Calculated properties

bilayer of a-HfO₂ on top of a-SiO₂, Hf atom (bonded to 7 O at 2.04 to 2.33 Å; 3.3 Å from the defect's centre; 0.2 Å into the amorphous HfO2 from the interface) at interstitial O (charge 0; 2.2 Å into the amorphous SiO2 from the interface) in a stack by r²SCAN ΔSCF on HSE06 geometries (remark: atoms' shifts narrowly missed their lab check; one small model of the interface; the frozen core made Hf's shifts 21% too large in test molecules) -> Hf 4f binding energy shift with respect to the same atom without the defect 0.13 eV
monoclinic HfO2 (P21/c), Ba on Hf's site next to F on O's site, charge -3, on the O site with 3 Hf at 2.04 to 2.14 Å, atom: Hf with 1 F at 2.04 Å and 6 O at 2.11 to 2.32 Å, 2.0 Å from the defect by PBEsol ΔSCF on r²SCAN geometries (remark: such values missed their lab check, which had only other elements; the frozen core may make Hf's shifts 10 to 20% too large) -> Hf 4f core-electron binding energy shift (ΔCEBE) relative to the pristine lattice -1.37 eV